Compound  System  Functional  Remark  Result
SiH2Cl on NiSi(111) with mixed Ni/Si termination and an iPr-amd precoverage of 1.3 per nm²  1.54 nm² cell, iPr-amd: N,N'-diisopropylacetamidinate  RPBE//rev-vdW-DF2  the same calculation in rev-vdW-DF2 missed its lab check on clean surfaces  formation energy relative to SiH4(g), HCl(g) and H2(g) -0.74 eV
a Ge vacancy near the interface of pseudomorphic Si on Si0.75Ge0.25(001)  2.1 Å into the Si0.75Ge0.25 from interface 1, at a site bonded to 4 Si, Fermi level at the VBM of Si0.75Ge0.25, against Ge  HSE  one site in one model; a nearby site is lower; a lower state of another sort isn't counted; not checked against measurements  E_form(q = 0) 4.29 eV; E_form(q = -1) 4.76 eV
hydrogen interstitial defect in amorphous In-Mg-Zn oxide of metal composition In:Mg:Zn = 3:1:2  site mean, EF set to the CBM, μ = ½E(H2)  DD-PBE0  a learned potential made the glass; not checked against measurements  E_form, charge state +1 -0.49 eV; E_f (q = -1, hydride only at q = -1) 0.77 eV
CH3O adsorbed on the (211) face of iridium with an existing adlayer of 1.6 EtCp/nm²  cell cross-section 1.82 nm^2  RPBE//rev-vdW-DF2  the same calculation in rev-vdW-DF2 missed its lab check on clean surfaces  formation energy relative to CH4(g), H2O(g) and H2(g) 1.13 eV
CHC(CF3)O adsorbed on Rh(100)  -  optB88-vdW//rev-vdW-DF2  the same calculation in rev-vdW-DF2 missed its lab check  ΔE_form (ref. CH4(g), H2O(g), HF(g), H2(g)) 4.08 eV
C* on Ni-terminated delta-Ni2Si(100), axes b < a < c, pre-covered by 13.4 Si*/nm²  cell cross-section 1.05 nm^2  rev-vdW-DF2  this method missed its lab check on clean surfaces  E_f (vs. CH4(g), H2(g)) 1.91 eV; coverage-induced change in adsorption energy from the clean surface (positive if weaker) -0.57 eV
O_i near the SiO2/GaN interface, both polar faces of GaN  5.1 Å into the GaN from interface 2, the N face, (000-1), of GaN against SiO2, bonded to 4 Ga at charge +2, bonded to 3 Ga at charge -2, Fermi level at the VBM of GaN, against O2 molecules  HSE  one site in one model; includes a wider rearrangement of the stack; the defect moves or rebonds away from this site; not checked against measurements  E_form(q = +2) -1.43 eV; E_form(q = +1) 0.14 eV
Al(CH3)2 adsorbate on the RhAl(110) slab with mixed Al–Rh termination and a pre-existing Al adlayer of 9.9 atoms/nm²  cell cross-section 1.01 nm^2  optB88-vdW//rev-vdW-DF2  the same calculation in rev-vdW-DF2 missed its lab check on clean surfaces  formation energy, ΔE_form, using solid Al, CH4 gas and H2 gas as references 0.19 eV; coverage-induced change in adsorption energy from the clean surface (positive if weaker) 0.39 eV
H adatom on Si-precovered tetragonal WSi2(112) (Si termination plus 9.6 Si adatoms/nm²)  cell cross-section 1.24 nm^2  r²SCAN+rVV10//rev-vdW-DF2  the same calculation in rev-vdW-DF2 missed its lab check on clean surfaces; the surface itself rearranges  formation energy referenced to gas-phase H2 -0.64 eV; coverage-induced change in adsorption energy from the clean surface (positive if weaker) 0.05 eV
CH3CHC adsorbed on Al-terminated Ni2Al3(10-11)  -  r²SCAN+rVV10//rev-vdW-DF2  the same calculation in rev-vdW-DF2 missed its lab check  E_f (vs. CH4(g), H2(g)) 2.44 eV
atomic N on O-precovered Ru(0001) (9.8 O/nm²)  cell cross-section 1.02 nm^2  r²SCAN+rVV10//rev-vdW-DF2  the same calculation in rev-vdW-DF2 missed its lab check on clean surfaces  E_f (vs. NH3(g), H2(g)) 0.98 eV; coverage-induced change in adsorption energy from the clean surface (positive if weaker) 1.36 eV
O_i near the interfaces of HfO2 with a SiO2 interlayer on Si(110)  4.1 Å into the amorphous HfO2 from interface 3, the second interface of SiO2 with HfO2, bonded to 2 Hf + 1 O at charge 0, bonded to 3 Hf at charge -2, Fermi level at the VBM of Si, against O2 molecules  HISS  one site in one model; the defect moves or rebonds away from this site; its depth differs with its charge; not checked against measurements  E_form(q = -2) -2.21 eV